Q: What does DFT (PBEsol) give for Zr4N3 [C2/m]?
A: The K_0 is 213 GPa.

Q: What does DFT (PBEsol) give for H6VO3F3 [R3m] (at 1.5 GPa) (remark: doubtful: the gap is so narrow that the bands may be inverted)?
A: The hole effective mass (harmonic mean over directions) is 5.476 m₀.